We ran r²SCAN+rVV10 on Ca$_2$Mg(NO$_3$)$_6$·12H$_2$O [R$\bar{3}$, No. 148] and found that its electrons per atom (filled shells, N 2p) is 1.8, its band centre from the valence band top (filled shells, N 2p) is -7.46 eV, its electrons per atom (filled shells, H 1s) is 0.4, its band centre from the valence band top (filled shells, H 1s) is -6.69 eV, its electrons per atom (filled shells, O 2p) is 4.7 and its band centre from the valence band top (filled shells, O 2p) is -3.13 eV.

We ran r2SCAN on Rh$_3$SnB [I4/mcm, No. 140] and found that its electrons per atom (filled shells, Rh 4d) is 8.3, its band centre from the Fermi level (filled shells, Rh 4d) is -2.84 eV, its electrons per atom (filled shells, Sn 5s) is 1.3, its band centre from the Fermi level (filled shells, Sn 5s) is -8.46 eV, its electrons per atom (filled shells, Sn 5p) is 2.4 and its band centre from the Fermi level (filled shells, Sn 5p) is -4.18 eV.